CuAu$_2$FrSe$_2$ (C2/m) was studied in HSE, where its theoretical direct band gap equals 2.430 eV.